crystal; space group; functional; mass density [g/cc]; energy relative to competing phases [meV atom⁻¹]; atomization energy per atom [eV per atom]
rhombohedral AuF5Rb4; R-3m; r²SCAN; 4.53; 46; 3.53